Calculated properties

Calculations on Sr3Pd4Bi2Sb2 [P-3m1] with PBEsol yield an elastic modulus C33 of 74.27 GPa, an elastic modulus C44 of 24.79 GPa and a ν_VRH of 0.314.

With r2SCAN, we obtain for the (100) surface of Mg3Ru [I4/mmm] (4.1 Å film) an E_surf of 0.9 J m-2.